Simulation summary

| Crystal | Space group | Case | Theory | Remark | Energy relative to the P4mm order [meV/atom] |
|---|---|---|---|---|---|
| Re3Mn3In2C2 | P-4m2 | - | GGA-PBE | not the ground state; doubtful: it includes the strain energy of another functional's geometry | -29.54 |
| Cd2AgCCl | Imma | ordered variant in Cm | r2SCAN+D3(BJ)-ATM | - | -11.09 |
| HgSnPb2Te4 | P4/mmm | - | GGA-PBE | doubtful: it includes the strain energy of another functional's geometry | 0.797 |
| ordered Sc0.25Ga0.5Al0.25N | Cmm2 | - | r²SCAN | doubtful: it includes the strain energy of another functional's geometry | -15.79 |